Simulation summary

Within rev-vdW-DF2//r2SCAN+rVV10, the reaction HCl(g) → HCl(surface, split or whole) on HCl adsorbed on clean Ge(100)-p(2×2) with tilted dimers, 4.7 molecules nm⁻² (1.28 nm² cell) (remark: r2SCAN+rVV10 missed its lab check on metals; a rebuilt layer, which a real surface needn't reach) is found to have a mean energy change of the reaction on going from zero to this coverage of -1.20 eV and a mean energy of reaction for raising the coverage from 3.1 per nm² to this value of -0.40 eV.
Within r2SCAN on HSE06 geometries, Ge on N's site in wurtzite AlN (P63mc) (charge +2, spin 3/2, about C3v symmetry, nucleus: Al with 4 N at 1.85 to 1.94 Å and 1 Al at 2.61 Å, 4.63 Å from the atom with the most spin, mean of 3 alike) (remark: the sign means little, as η is near 1) is found to have a ²⁷Al nuclear quadrupole coupling constant (NQCC) of -7.61 MHz.